| crystal | symmetry | case | functional | remark | result |
|---|---|---|---|---|---|
| MnFe$_{9}$Co$_{2}$ | P4/mmm, #123 | point defect Cr$_{\mathrm{Fe}}$ (site 4 of 4), 1 in 18 | DFT-PBEsol | doubtful | lattice constant a 3.943 Å; lattice constant c 8.422 Å; mean distance from the doped site to its 8 nearest neighbours 2.420 Å; change in volume per atom 0.410 % |
| ordered Cs$_{0.5}$Li$_{0.5}$I | P4/nmm, #129 | - | MACE-MPA-0 (machine-learned potential) | - | formation energy -1.51 eV/atom |
| NiPtAl$_{2}$O$_{8}$ | Pmmm, #47 | - | TPSS | - | formation energy -1.43 eV/atom |
| RhCo3 | Pm-3m | (311) surface, 5.4 Å film | DFT-HSE06 | - | work function 4.22 eV |
| Rb$_{4}$IrO$_{4}$ | I4/m, #87 | neutral point defect O$_{\mathrm{i}}$, 36-atom cell, from the pure elements | DFT-PBEsol | not the ground state | formation energy -0.79 eV |
| Si$_{3}$Ge$_{2}$C$_{3}$ | C2, #5 | - | LC-ωPBE | doubtful: it includes the strain energy of another functional's geometry | energy of mixing from Si5C3 and Ge5C3 in the I-42m structure 33.37 meV/atom |
| AgSi$_{2}$P$_{3}$ | Cm, #8 | - | DFT-r2SCAN | - | volume 19.4 Å³/atom |
| ordered CdS$_{0.25}$Se$_{0.625}$Te$_{0.125}$ | Cm, #8 | neutral point defect Vac$_{\mathrm{Se}}$ (site 2 of 5), 32-atom cell, from the pure elements | DFT-HSE06 | - | formation energy 3.00 eV |
| barium bismuthate | R3, #146 | neutral point defect Vac$_{\mathrm{Ba}}$ (site 2 of 2), 30-atom cell, from the pure elements | DFT-r2SCAN | doubtful: it includes the strain energy of another functional's geometry | formation energy 7.16 eV |
| ordered GaP$_{0.6}$As$_{0.4}$ (100) surface | Imm2, #44 | 5.9 Å film | DFT-PBEsol | - | ionization potential 5.24 eV |
| ordered Hf$_{0.2}$Zr$_{0.6}$Ti$_{0.2}$N | I4mm, #107 | point defect O$_{\mathrm{N}}$ (next to 4 Hf and 2 Zr), 1 in 25 | r²SCAN+D3(BJ) | - | density of states within about 0.4 eV of the Fermi level 0.358 states/eV per atom |
| CdNiLa2Sb4 | P-4m2 | Ni_Cd^× defect, 32-atom supercell, elemental reference states | MACE-MPA-0 (machine-learned potential) | - | formation energy -0.46 eV |
| Sr$_{2}$HfS$_{4}$ | Pbam, #55 | - | optPBE-vdW | - | electron effective mass 0.58 m_e |
| CoNiCuAl | F-43m | - | MACE-MPA-0 (machine-learned potential) | without LO-TO splitting | highest zone-center phonon 303 cm-1 |
| CeCoGeH | - | (100) film, about 10 Å thick, with Y for the outermost Ce | DFT-r2SCAN | - | density of states within about 0.2 eV of the Fermi level 0.542 states/eV per atom |
| TiAg$_{4}$ (100) surface | I4/m, #87 | 12.8 Å film | DFT-PBEsol | - | work function 4.47 eV |